[r2SCAN+U] CaCuO2 [P2_1/m]: avg. Bader vol. (Ca) = 11.1 Å3, avg. Bader vol. (Cu) = 11.3 Å3, avg. Bader vol. (O) = 13.4 Å3
[DFT (r2SCAN)] LaPd2SnSb [P4/nmm]: avg. Bader vol. (La) = 23.7 Å3, avg. Bader vol. (Pd) = 22.1 Å3, avg. Bader vol. (Sn) = 23.0 Å3, avg. Bader vol. (Sb) = 24.2 Å3